Calculations on the (010) orthorhombic NaPd2AuSi2 surface (Imma) with DFT-r2SCAN yield a surface energy per unit area of 0.79 J/m^2.

With DFT-r2SCAN, we obtain for the (13-1) monoclinic LaMoO4 surface (C2/c) a surface energy per unit area of 0.85 J/m^2.